Calculated properties

At the MACE-MPA-0 (machine-learned potential) level, the gold indium telluride AuInTe2 [P3m1] shows a formation enthalpy of -0.24 eV/atom. At the GGA-PBEsol level, the (11-20) surface of CoPd [R-3m] (6.6 Å film) (remark: doubtful) shows a spin polarization ratio near the Fermi energy of -72.00 %. According to PBE0, the gallium aluminum antimonide GaAl5Sb6 [Pm] has a computed largest Eg near the Fermi energy of 2.203 eV and a computed HOMO-LUMO energy gap ΔEHL of 2.203 eV. At the PET-OMAD-S (machine-learned potential) level, the (100) SnGeO4 surface [P-421m] (4.6 Å thin film) shows a surface energy γ of 0.90 J/m^2. As measured, undoped SiC (α (mainly 6H), P63mc) has a band gap of 2.86 eV (298 K). According to GFN1-xTB (tight binding), a neutral C vacancy (site 2 of 3) in 6H-SiC [P63mc] (48-atom cell) (remark: doubtful) has a computed largest Eg near the Fermi energy of 0.333 eV. According to LDA, a (100) slab of cobalt phosphide CoP (approx. thickness 8 Å, B instead of the outermost P) has an electronic DOS in a window of about ±0.2 eV centered on the Fermi energy of 0.627 states/eV per atom. According to GFN1-xTB (tight binding), Si2SnGe [P-4m2] has a max. Γ phonon freq. (computed cell) of 352.5 cm-1 and an energy relative to the composition-weighted average of SiGe and SiSn in their F-43m forms of -130.0 meV per atom. At the PW91 level, rock-salt HfC [Fm-3m] shows an electronic DOS in a window of about ±0.2 eV centered on the Fermi energy of 0.142 states/eV per atom.